Calculated properties

crystal & case & functional & remark & result \\
\hline
HCO* → CH* + O* on Al/Rh-terminated RhAl(110) & - & r2SCAN+rVV10//rev-vdW-DF2 & not checked against measurements & reaction energy (each species adsorbed separately) -0.28 eV \\
H$_{2}$O_ad + O_ad → 2 OH_ad on the mixed Al–Co termination of CoAl(110) & - & r2SCAN+rVV10//rev-vdW-DF2 & not checked against measurements; the slab's lower magnetic state isn't used & reaction energy (each species adsorbed separately) -0.85 eV \\
CH$_{3}$CO(a) → CH$_{2}$CO(a) + H(a) on the Mo(110) facet & - & rev-vdW-DF2 & not checked against measurements & reaction energy (each species adsorbed separately) -0.22 eV \\
reaction Mo(C6H6)2* → Mo(cyclo[CCHCHCHCHCH])(C6H6)* + H* on Si-terminated hexagonal MoSi2(10-11) & - & r2SCAN+rVV10//rev-vdW-DF2 & this method puts whole depositions too far uphill & reaction energy (each species adsorbed separately) -1.92 eV \\
amorphous SiO2 with 4.1 OH per nm² & reaction ethanedithiol → C2H5S2* + H* (by S-H scission, opening one of the surface's Si-O bonds; ethanedithiol = 1,2-ethanedithiol), 1.45 nm² cell & rev-vdW-DF2//r2SCAN+rVV10 & not checked against measurements; one patch of a glass that a learned potential made; the slab has a lower form & reaction energy (from the separated reactants to the adsorbed products) -0.36 eV \\
clean Si(001)-2×1 & reaction SnCl2(g) → SnCl2* (addition to dangling bonds; the Sn atom bridges the two sites) at neighbouring atoms of two dimers in one row (bare Si and bare Si), 2.36 nm² cell & RPBE//r2SCAN+rVV10 & not checked against measurements; other bonds change too & reaction energy (from the separated reactants to the product) -1.38 eV \\
amorphous HfO$_{2}$ surface with an OH density of 6.7 nm⁻² & reaction O-H* + AlMe3 → O-AlMe2* + CH4 (AlMe3 = trimethylaluminium), A = 1.19 nm² per cell & ωB97M-V//r2SCAN+rVV10 & not checked against measurements; one patch of a glass that a learned potential made & reaction energy (from the separated reactants to the adsorbed products) -3.35 eV; reaction energy (from the separated reactants to the separated products) -3.12 eV; desorption energy of the gaseous product 0.23 eV \\
amorphous SiOCN with 11% H (modelled as Si40O40N18C10H14) & reaction Si-N + H2 → Si-H + H-N of one molecule with one Si-N bond, at one 1.73 Å bond picked for a low transition state, with the attacked Si bonded to 2 O, 1 N and 1 C, and the leaving N to 3 Si at angles of 107° and 135° to the bond & PBE0-D3(BJ) on r2SCAN+rVV10 geometries & the same calculation in r2SCAN+rVV10 missed its lab check on reaction energies; the glass is a bond-switching model; the attacked bond doesn't fully break & reaction energy (from the free gas and the empty glass, negative if favourable) 1.30 eV \\